Computed values

With HSE06+D3(BJ), we obtain for C10H4As2S2 [P21/c] (remark: doubtful: it includes the strain energy of another functional's geometry) a formation energy per atom of 0.4 eV per atom.
With DFT (r2SCAN), we obtain for Ni2V2O7 [C2/c] (remark: not the ground state) a formation energy per atom of -2.0 eV per atom.
Calculations on Ba2BiSb3S8 [Cm] with rev-vdW-DF2 yield a formation energy per atom of -0.9 eV per atom.
With DFT (PBEsol), we obtain for Co3PdMn2 [Amm2] (remark: doubtful) a formation energy per atom of 0.1 eV per atom.
Calculations on Zr6WSb2 [P-62m] with DFT (r2SCAN) yield a formation energy per atom of -0.5 eV per atom.
With OFR2, we obtain for YPd2P2 [P4/nmm] (remark: doubtful: it includes the strain energy of another functional's geometry) a formation energy per atom of -0.9 eV per atom.
With r2SCAN+SOC, we obtain for Ti4InSnC2 [P-6m2] a formation energy per atom of -0.8 eV per atom.
With hybrid DFT (HSE06), we obtain for Ca8BiSbTe4Br2 [C222] a formation energy per atom of -1.7 eV per atom.
Calculations on InGa3PSb3 [P3m1] with r2SCAN-L yield a formation energy per atom of -0.2 eV per atom.
Calculations on NdIrInGa4 [P4/mmm] with DFT (PBEsol) yield a formation energy per atom of -0.6 eV per atom.
Calculations on Pt7LiCu4 [Pmm2] with rVV10 (remark: doubtful: it includes the strain energy of another functional's geometry) yield a formation energy per atom of -0.1 eV per atom.
Experiment gives CaV2O6 (C2/m) a formation enthalpy of -2329.3 kJ/mol, or -2.6824 eV/atom (single crystal, 298 K). Calculations on CaV2O6 (calcium metavanadate) [P4/mmm] with SCAN (remark: doubtful: it includes the strain energy of another functional's geometry) yield a formation energy per atom of -2.7 eV per atom.
With LAK, we obtain for NbMo3Se7Te [P3m1] (remark: doubtful: it includes the strain energy of another functional's geometry) a formation energy per atom of -0.6 eV per atom.
Calculations on NbIr2 [Fd-3m] with DFT (PBEsol) yield a formation energy per atom of -0.2 eV per atom.
Calculations on Cu2S3 [R-3m] with r2SCAN+D3(BJ) (remark: doubtful: the reference from which the result counts may be unsound) yield a formation energy per atom of -0.1 eV per atom.
With hybrid DFT (HSE06), we obtain for Al4Ti3O12 [R-3] a formation energy per atom of -3.2 eV per atom.